First-principles data

Formula	Case	Method	Remark	Isotropic hyperfine parameter a(⁶⁹Ga) [MHz]	Axial hyperfine coupling constant b of ⁶⁹Ga (with A∥ = a + 2b) [MHz]
GaN	defect pair of sulfur substituting for nitrogen and a gallium vacancy defect, charge -1, spin 1/2, about C1 symmetry, nucleus: Ga with 3 N at 1.92 to 1.94 Å and 1 S at 2.27 Å, 5.27 Å from the atom with the most spin	hybrid DFT (HSE06)	the isotropic part lacks core polarization	11.6	2.67